Computed values

| Formula | Symmetry | Functional | Remark | CBM effective mass [mₑ] |
|---|---|---|---|---|
| ZnCdMnNbO6 | P1 | DFT-r2SCAN | doubtful | 1.05 |
| MgI2 | P3m1 | rVV10 | - | 0.52 |